Calculated properties

Compound	Symmetry	Case	Method	Remark	Result
Ta2Co	I4/mcm, tetragonal	+2% biaxial strain in the (001) plane, other dimensions held	EAM (force field)	-	E_strain 15.82 meV per atom; mean in-plane stress (negative in compression) 7.811 GPa
HfGeSi4N8	Pm, monoclinic	+2.25% uniaxial strain along [010], other dimensions held	GGA-PBEsol	-	E_strain 7.468 meV per atom; uniaxial stress (tension positive) 9.049 GPa
Ba3WO6	R-3, rhombohedral	+1.6% biaxial strain in the (0001) plane, other dimensions held	GGA-PBEsol	-	E_strain 4.939 meV per atom; mean in-plane stress (negative in compression) 2.970 GPa
As2Se3	-	sheet, +1.6% biaxial strain in its plane	r²SCAN	doubtful: it relaxed to a cell whose proportions differ from the given one's by over 8%	E_strain 2.450 meV per atom; mean in-plane 2D stress (positive = tensile) 0.463 N/m
Ti8C5	R-3m, rhombohedral	+1.5% uniaxial strain along [0001]	PET-OMAD-S (machine-learned potential)	-	E_strain 2.289 meV per atom; uniaxial stress (tension positive) 4.002 GPa
CuGaSSe	Pmm2, orthorhombic	+1% biaxial strain in the (001) plane	PET-OMAD-S+D3(BJ) (machine-learned potential)	-	E_strain 1.051 meV per atom; mean in-plane stress (negative in compression) 0.865 GPa
PbSnO2	P4mm, tetragonal	+1% uniaxial strain along [001]	PBE+D3(BJ)	-	E_strain 0.040 meV per atom; uniaxial stress (tension positive) 0.283 GPa
AlBNP	P-6m2, hexagonal	-4.5% uniaxial strain along [11-20], other dimensions held	PET-MAD-S 1.6+D3(BJ) (machine-learned potential)	-	E_strain 44.59 meV per atom; uniaxial stress (tension positive) -23.10 GPa
NbCoSn half-Heusler	-	-0.75% biaxial strain in the (001) plane	r²SCAN	-	E_strain 2.265 meV per atom; mean in-plane stress (negative in compression) -2.734 GPa
SiO2	I41/amd, tetragonal	-2.4% uniaxial strain along [100], other dimensions held	non-SCC DFTB (tight binding)	-	E_strain 11.01 meV per atom; uniaxial stress (tension positive) -19.28 GPa
W2Mo2S3Se5	P3m1, trigonal	-1.5% biaxial strain in the (0001) plane	GFN1-xTB (tight binding)	-	E_strain 5.018 meV per atom; mean in-plane stress (negative in compression) -2.989 GPa
Ca3SbN	Pm-3m, cubic	+2% uniaxial strain along [110]	GGA-PBEsol	-	E_strain 3.307 meV per atom; uniaxial stress (tension positive) 2.363 GPa
Al4PAs2Sb	Pmm2, orthorhombic	+3% biaxial strain in the (001) plane	r²SCAN	-	E_strain 14.29 meV per atom; mean in-plane stress (negative in compression) 3.131 GPa
NbZrO4	P-4m2, tetragonal	+2.4% biaxial strain in the (001) plane, other dimensions held	GGA-PBE	-	E_strain 22.50 meV per atom; mean in-plane stress (negative in compression) 12.48 GPa
Hf3Zr2O10	I4/mmm, tetragonal	+1.5% biaxial strain in the (001) plane	GGA-PBEsol	-	E_strain 8.950 meV per atom; mean in-plane stress (negative in compression) 9.171 GPa
Sn4Ge7Si	P3m1	+2.25% shear strain between [0001] and [11-20]	PET-OMAD-S (machine-learned potential)	-	E_strain 0.970 meV per atom; shearing stress 0.517 GPa
MnFe2Ni3	Pmma, orthorhombic	+0.75% uniaxial strain along [001]	PET-OMat-S (machine-learned potential)	-	E_strain 0.208 meV per atom; uniaxial stress (tension positive) 0.826 GPa
ScAlO3	R3c	+2% uniaxial strain along [1-100], other dimensions held	MACE-MPA-0+D3(BJ) (machine-learned potential)	-	E_strain 4.400 meV per atom; uniaxial stress (tension positive) 7.168 GPa
Pb2HfTiO6	Pmm2	-2% uniaxial strain along [010]	SevenNet-l3i5 (machine-learned potential)	-	E_strain 2.792 meV per atom; uniaxial stress (tension positive) -3.002 GPa
Bi3SbTe6	-	sheet, +1% uniaxial strain along a shortest lattice vector	GGA-PBEsol	-	E_strain 0.473 meV per atom; 2D uniaxial stress σ (positive in tension) 0.527 N/m
B3P2As	I-4m2, tetragonal	+1% uniaxial strain along [100], other dimensions held	MACE-MPA-0+D3(BJ) (machine-learned potential)	-	E_strain 1.256 meV per atom; uniaxial stress (tension positive) 3.294 GPa
Zn2SSe	P3m1, trigonal	+1.5% biaxial strain in the (0001) plane	PET-OMat-S (machine-learned potential)	-	E_strain 3.891 meV per atom; mean in-plane stress (negative in compression) 1.850 GPa
Cd2Hg2S3Se	P3m1, trigonal	-1% biaxial strain in the (10-10) plane	PET-OMat-S (machine-learned potential)	-	E_strain 1.208 meV per atom; mean in-plane stress (negative in compression) -0.709 GPa
marcasite FeS2	Pnnm	+0.8% uniaxial strain along [001]	LDA	-	E_strain 0.712 meV per atom; uniaxial stress (tension positive) 2.368 GPa